DFT results

Crystal  Case  Method  Remark  Result
low-density non-crystalline InGaZnO4 (mass density 5.53 g/cm³)  O atom (bonded to 2 Ga and 1 Zn at 1.82 to 2.01 Å), no defects, quench #6  r²SCAN  such values missed their lab check; a learned potential made the glass  quadrupole coupling C_Q of ¹⁷O 4.93 MHz; field-gradient asymmetry η 0.81
In-Ga-Zn oxide (amorphous, 2:1:1 metal atomic ratio)  O atom (bonded to 2 In, 1 Ga and 1 Zn; 3.38 Å from the defect) at an O vacancy (charge +2; the missing O was bonded to 2 In, 1 Ga and 1 Zn; nearest metals Zn at 2.2 Å, Ga at 2.4 Å, In at 2.4 Å, In at 2.6 Å and Zn at 3.5 Å)  HSE06 on r²SCAN geometries  such values missed their lab check; a learned potential made the glass  quadrupole coupling C_Q of ¹⁷O -2.47 MHz
a-InGaO (In:Ga = 3:1)  O atom (bonded to 4 In at 2.10 to 2.30 Å), no defects, quench #4  HSE06 on r²SCAN geometries  such values missed their lab check; a learned potential made the glass  quadrupole coupling C_Q of ¹⁷O -2.03 MHz
amorphous In-Ga-Zn oxide (In:Ga:Zn = 3:1:2)  O atom (bonded to 2 In and 2 Zn; 3.60 Å from the defect) at an O vacancy (charge +2; the missing O was bonded to 4 In; nearest metals In at 2.0 Å, In at 2.3 Å, In at 2.4 Å, In at 2.4 Å and Ga at 3.3 Å)  LAK on r²SCAN geometries  such values missed their lab check; a learned potential made the glass; includes a lasting rearrangement of the glass  quadrupole coupling C_Q of ¹⁷O 2.08 MHz